Computed values

CrHf2 (C2/m); GGA-PBEsol (remark: without LO-TO splitting); highest zone-center phonon: 256 cm-1
NaKRbP (P63mc); DFT-LDA (remark: without LO-TO splitting); highest zone-center phonon: 187 cm-1
LaGa2 (P6/mmm), -1% uniaxial strain along [1-100]; PET-OMat-S (machine-learned potential) (remark: without LO-TO splitting); highest zone-center phonon: 239 cm-1
C6H6N2O2 (Pna21), at 4 GPa; PET-OMat-S+D3(BJ) (machine-learned potential) (remark: without LO-TO splitting); highest zone-center phonon: 3333 cm-1
AgOsSc2 (P4/mmm); SevenNet-0 (machine-learned potential) (remark: without LO-TO splitting); highest zone-center phonon: 258 cm-1
ZnCd4SeTe4 (R3m); Stillinger-Weber (force field) (remark: without LO-TO splitting); highest zone-center phonon: 264 cm-1
NaO2Br (C2/c); GGA-PBEsol (remark: without LO-TO splitting); highest zone-center phonon: 695 cm-1
Y6O3N2 (C2/m); SevenNet-l3i5 (machine-learned potential) (remark: without LO-TO splitting); highest zone-center phonon: 432 cm-1
ZrLuNO2 (Imma); MACE-MPA-0 (machine-learned potential) (remark: without LO-TO splitting); highest zone-center phonon: 708 cm-1
TlNi3Y2Ge4 (P-4m2); MACE-MPA-0 (machine-learned potential) (remark: without LO-TO splitting); highest zone-center phonon: 276 cm-1
CoCuO4 (I41md); GGA-PBEsol (remark: without LO-TO splitting); highest zone-center phonon: 706 cm-1
Sr6SnSiNF (F-43m); PET-MAD-S 1.6 (machine-learned potential) (remark: without LO-TO splitting); highest zone-center phonon: 381 cm-1
zinc-blende SnGe; r2SCAN meta-GGA (remark: without LO-TO splitting); highest zone-center phonon: 237 cm-1
Sc2BaS4O12 (P-1); MACE-MPA-0 (machine-learned potential) (remark: without LO-TO splitting); highest zone-center phonon: 948 cm-1
Pb2SSe, two-dimensional structure; DFT-LDA (remark: without LO-TO splitting); highest zone-center phonon: 250 cm-1
Pb2Mg2S3Se (Cmm2); MACE-MPA-0 (machine-learned potential) (remark: without LO-TO splitting); highest zone-center phonon: 269 cm-1